Q: What does PBE+SOC give for RuVCN (P3m1) (remark: doubtful: it includes the strain energy of another functional's geometry)?
A: The formation energy from the elements is -0.20 eV/atom.

Q: What does GGA-PBE give for PbSnBi2 (P3m1, no. 156) (+1.5% biaxial strain parallel to (0001)) (remark: doubtful)?
A: The Fermi velocity averaged over the Fermi surface is 5.440 10⁵ m/s.

Q: What does GGA-PBE give for TaNb2AsO10 (Pm, no. 6) (under an applied pressure of 2.5 GPa)?
A: The calculated minimum vertical band gap is 1.906 eV.

Q: What does GGA-PBE give for monoclinic CsH2PO4 (P2_1/m, no. 11) (-1.5% biaxial strain parallel to (001))?
A: The E_strain is 1.549 meV/atom and the average of the two in-plane principal stresses (tension taken as positive) is -0.901 GPa.

Q: What does MACE-MPA-0 (machine-learned potential) give for HfMo3N4 (P2/m, no. 10)?
A: The volume is 10.6 Å³/atom.

Task: estimate the GGA-PBEsol result for Li2Ca2AsSb (P4mm, no. 99) (remark: doubtful: it includes the strain energy of another functional's geometry).
Answer: formation energy from the elements -0.63 eV/atom

Q: What does MS2 give for LaYRu4As4 (C2/m, no. 12) (lattice fixed to that of LaYRu4P4)?
A: The density of electronic states g(E) within roughly 0.2 eV on either side of the Fermi level is 0.402 states/eV per atom.

Task: estimate the r2SCAN meta-GGA result for Zn3PAs (Cmme, no. 67) (under an applied pressure of 16 GPa).
Answer: volume 16.3 Å³/atom

Q: What does r2SCAN meta-GGA give for Re2CuGa (P4/mmm)?
A: The density of electronic states g(E) within roughly 0.2 eV on either side of the Fermi level is 0.688 states/eV per atom and the Fermi velocity averaged over the Fermi surface is 4.978 10⁵ m/s.

Task: estimate the PET-OMat-S (machine-learned potential) result for Ag3Se2 (P-42_1m, no. 113).
Answer: bulk modulus 53 GPa

Q: What does SCAN give for cubic Laves phase ZrW2?
A: The density of electronic states g(E) within roughly 0.2 eV on either side of the Fermi level is 0.451 states/eV per atom.

Q: What does GGA-PBEsol give for SnGeSi2S8 (Imm2, no. 44)?
A: The formation energy from the elements is -0.24 eV/atom.

Experiment gives LaGaO3 (perovskite, Pnma) a density of 7.208 g/cm³ (from unit-cell volume).
Task: estimate the GGA-PBEsol result for LaGaO3 (Pm-3m, no. 221).
Answer: lattice parameter along the a axis 3.868 angstrom, ρ_calc 7.365 g cm⁻³, mean distance to the closest neighbouring atom 2.094 angstrom, shortest Ga nearest-neighbour distance 1.934 angstrom and maximum distance from Ga to its first-shell neighbors 1.934 angstrom

Task: estimate the GGA-PBE result for Cd2MgWO6 (I4/m, no. 87).
Answer: effective mass of electrons 0.32 m0

Q: What does GGA-PBEsol give for Cs4BiTaH12 (P-3m1)?
A: The calculated bandgap is 0.00 eV.

Q: What does GGA-PBE give for ScAlIn2O6 (R3, no. 146) (uniaxially strained by -3% along [0001]) (remark: doubtful)?
A: The hole effective mass mh* harmonically averaged over directions is 3.270 m0.